DFT results

compound, case, functional, remark, result
C2 on O/Ru(10-15) at an O precoverage of 8.9 atoms/nm², 1.35 nm² cell, rev-vdW-DF2, "the layer rearranges into a higher form than its reference, and a lower one may exist; the search may have missed a lower arrangement of the layer", "net charge of the adsorbed species by Bader analysis -0.83 e; work function change upon adsorption, ΔΦ 0.32 eV; highest harmonic vibrational frequency of the adsorbate 1339 1/cm"
MoBr4 on CO/Mo(110) at a precoverage of 10.7 CO/nm², 1.12 nm² cell, rev-vdW-DF2, it may split as it lands; a ligand has nearly left the adsorbed molecule, "net charge of the adsorbed species by Bader analysis 0.64 e; work function change upon adsorption, ΔΦ -0.76 eV; highest harmonic vibrational frequency of the adsorbate 318 1/cm"
CCHCHCCCHCHC adsorbate on Ir(100), -, rev-vdW-DF2, -, net charge of the adsorbed species by Bader analysis -0.98 e; adsorption-induced work function change at a coverage of one adsorbate per 1.19 nm² -1.06 eV; highest harmonic vibrational frequency of the adsorbate 3077 1/cm
HCOO on CH2CHCH2/Rh(211) at a precoverage of 2.8 CH2CHCH2/nm², 1.07 nm² cell, rev-vdW-DF2, -, "net charge of the adsorbed species by Bader analysis -0.60 e; work function change upon adsorption, ΔΦ -0.06 eV; highest harmonic vibrational frequency of the adsorbate 2926 1/cm"
"hexafluorobutadiene adsorbed on Si(100)-(2×1), with one F on each dimer atom", "coverage 0.85 per nm², intact", r²SCAN+rVV10, "at best metastable, as a reacted form is lower in r2SCAN+rVV10", net charge of the adsorbed species by Bader partitioning -0.01 e; adsorption-induced vacuum level shift -0.14 eV